At the r2SCAN+U level, RuNiAcO₆ in P312, no. 149 shows an effective mass of electrons in the (001) plane of 8.7 m_e. According to r2SCAN meta-GGA, Ag2Au9Ge in P4/mmm has an occupation n_4d per Ag atom of 9.9, a band center ε_4d − EF of occupied Ag states of -4.54 eV, an occupation n_5d per Au atom of 9.8, a band center ε_5d − EF of occupied Au states of -4.33 eV, an occupation n_4s per Ge atom of 1.8 and a band center ε_4s − EF of occupied Ge states of -7.95 eV. At the r2SCAN+rVV10 level, V4S9Br4 in P4/nmm shows an energy separation to the next valence band of the same spin of 0.00 eV. According to HSE06 hybrid DFT, NpSe₄Cl₆ in P-1, no. 2 has a computed smallest direct band-gap energy Eg,dir of 1.93 eV. According to r2SCAN meta-GGA, Zn₆Ag₅Pt in Immm, no. 71 has a plasma frequency of 7.35 eV, a √⟨v_F²⟩ of 11.4 ×10⁵ m/s, a ρ0 × λ of 10.8 ×10⁻¹⁶ Ω m², a lowest free-carrier plasma energy of 6.74 eV, a largest principal value of ωp of 7.73 eV and a resistivity scaling figure of merit ρλ for the best axis of 9.76 ×10⁻¹⁶ Ω m². At the r2SCAN+U level, MnAlO₅P in P2₁/c, no. 14 shows a ratio of bulk to shear moduli (K/G) of 2.11, a vl of 6.57 km s⁻¹, a shear wave velocity of 3.54 km s⁻¹, a mean sound velocity vm of 3.95 km s⁻¹, a Debye temperature θD of 499 K and a κ_min of 1.4 W m⁻¹ K⁻¹. At the r2SCAN meta-GGA level, La2Pd3ZnSn4 in P-4m2 shows a density of states at the Fermi level of 0.38 per eV per atom. At the r2SCAN meta-GGA level, Ti5Te4 in I4/m shows a bulk resistivity times mean free path along the axis where the product is largest of 77.9 ×10⁻¹⁶ Ω m². At the r2SCAN+rVV10 level, Pb₄GeS₅ in I4, no. 79 shows a me* of 0.27 m_e. At the r2SCAN meta-GGA level, 119Sn Mössbauer spectroscopy of SnZn₂Rh₄Ni in P4/mmm, no. 123 shows an isomer shift (IS) at the Sn site relative to CaSnO₃ or SnO₂ of 1.27 mm/s, a nuclear quadrupole splitting of Sn of -0.05 mm/s, a principal EFG component Vzz at the Sn site of 0.59 ×10²¹ V/m² and an EFG asymmetry parameter η at the Sn site of 0.00. According to r2SCAN meta-GGA, Ni₂LaSrP₂ in P-3m1, no. 164 has a reflectance trough wavelength of 490 nm and a dip reflectance of 26 %. According to r2SCAN meta-GGA, Ba₇Ge₃N₂ in Cmmm, no. 65 has an occupation n_5p per Ba atom of 6.0, a band center ε_5p − EF of occupied Ba states of -13.56 eV, an occupation n_4s per Ge atom of 1.7, a band center ε_4s − EF of occupied Ge states of -7.24 eV, an occupation n_4p per Ge atom of 3.6 and a band center ε_4p − EF of occupied Ge states of -1.01 eV. At the r2SCAN meta-GGA level, Ni₄Sc₃Ge₂Si₂ in Immm, no. 71 shows a plasma frequency of 2.63 eV, a √⟨v_F²⟩ of 2.72 ×10⁵ m/s, a ρ0 × λ of 21.8 ×10⁻¹⁶ Ω m², a lowest free-carrier plasma energy of 1.93 eV, a largest principal value of ωp of 3.13 eV and a resistivity scaling figure of merit ρλ for the best axis of 17.2 ×10⁻¹⁶ Ω m². According to r2SCAN meta-GGA, AlPd₅Ti₄ in Pmmm, no. 47 has a rigidity modulus of 59.7 GPa, a Young's modulus of elasticity of 160 GPa, a negative ratio of transverse to axial strain of 0.34, a ρ of 8.17 g cm⁻³, an incompressibility K of 163 GPa and a universal anisotropy index (5G_V/GR + KV/KR − 6) of 1.5. According to r2SCAN meta-GGA, Ti4GaAl5 in P4/m has an unscreened Drude ħω_p of 3.26 eV, a minimum unscreened plasma energy over polarizations of 2.88 eV, an energy of the lowest-lying plasmon of 16.56 eV, a solar absorptivity of the opaque material of 44 %, a daylight transmission at 10 nm thickness of 25 % and a width of the photon-energy range with hyperbolic dispersion of 0.00 eV. According to r2SCAN+rVV10 shifted to the HSE06 gap, C₁₁H₁₁NOS₂ in P-1, no. 2 has a static refractive index n(0) of 1.95, an optical dielectric constant of 3.81, an index of refraction at 589 nm of 2.08, a static electronic birefringence of 0.685, a birefringence value (Δn) at λ = 589 nm of 0.911 and a photon energy hν at the 1 per micron onset of direct absorption of 3.07 eV.